crystal & system & functional & remark & heaped or upright minus flat-lying energy difference [eV] \\
\hline
Mn6 cluster adsorbed on clean NiAl(110) & unreacted on the surface & r²SCAN+rVV10 & this method missed its lab check; its magnetic state differs between methods & 0.67 \\
Sn_n cluster (n = 4) adsorbed on a 1T-phase PtSe$_{2}$ monolayer & unreacted on the surface & r²SCAN+rVV10 & this method missed its lab check; the program warned about an electronic state & 0.42 \\
Sb_5 cluster on monolayer MoSe$_{2}$ & unreacted on the surface & r²SCAN+rVV10 & this method missed its lab check & -0.93 \\
4-atom titanium cluster on the bare (110) surface of rutile TiO$_{2}$ & unreacted on the surface & PBEsol & the same calculation in r2SCAN+rVV10 missed its lab check; a larger cell may hold a lower, longer shape; rests on an intact structure that is metastable against reacting with the surface; its magnetic state differs between methods; depends on the slab's thickness & 2.12 \\
Sn_n cluster (n = 4) adsorbed on a 1T-phase HfS$_{2}$ monolayer & unreacted on the surface & rev-vdW-DF2 & the same calculation in r2SCAN+rVV10 missed its lab check & 1.00 \\
In_n cluster (n = 6) adsorbed on a 1T-phase SnS$_{2}$ monolayer & unreacted on the surface & r²SCAN+rVV10 & this method missed its lab check; a larger cell may hold a lower, longer shape; rests on an intact structure that is metastable against reacting with the surface & 0.51 \\
4-atom Re cluster on the Cu(100) surface & unreacted on the surface & RPBE & the same calculation in r2SCAN+rVV10 missed its lab check; the heaped form may be barely stable, or a saddle & 1.66 \\
a 6-atom Zn cluster on hydroxylated α-Al2O3(0001), with 15.3 bridging OH per nm² & unreacted with the surface & HSE06+D3(BJ)//r²SCAN+rVV10 & the same calculation in r2SCAN+rVV10 missed its lab check; the flat form isn't level & -0.16 \\
Ti4 cluster adsorbed on clean RuAl(110) & unreacted on the surface & RPBE & the same calculation in r2SCAN+rVV10 missed its lab check & 2.57 \\
a 4-atom Fe cluster on a free monolayer of MoS2, with one top S in 16 missing & unreacted with the surface & r²SCAN+rVV10 in VASP & this method missed its lab check; rests on an intact structure that is metastable against reacting with the surface; the flat form isn't level & -0.34 \\
a 6-atom Mn cluster on bare wurtzite ZnO(10-10) & unreacted with the surface & rev-vdW-DF2 & the same calculation in r2SCAN+rVV10 missed its lab check; a larger cell may hold a lower, longer shape; the flat form isn't level & -0.01 \\
Al_6 cluster on β-Si$_{3}$N$_{4}$(10$\bar{1}$0) with 4.5 NH$_{2}$ and 4.5 NH groups per nm² & unreacted on the surface & r²SCAN+rVV10 & this method missed its lab check; the flat form isn't level & -0.87 \\
Sb6 cluster adsorbed on clean TaC(100) & unreacted on the surface & r²SCAN+rVV10 & this method missed its lab check & 0.68 \\